Boltzmann equation in r2SCAN gives V<sub>2</sub>CaO<sub>6</sub> (space group C2/m, No. 12) (temperature: 300) a mean lattice thermal conductivity at 300 K by the Boltzmann equation in r2SCAN of 4.17 W/(m K), a lattice thermal conductivity in r2SCAN at 300 K in the worst direction of 2.40 W/(m K), a ratio of the best direction's lattice thermal conductivity to the worst's at 300 K by the Boltzmann equation in r2SCAN of 2.84, a mean width of the phonons, as a share of their frequency, at 300 K by the Boltzmann equation in r2SCAN of 3.73 % and a share of the lattice thermal conductivity that is tunnelling between modes at 300 K by the Boltzmann equation in r2SCAN of 13.40 %.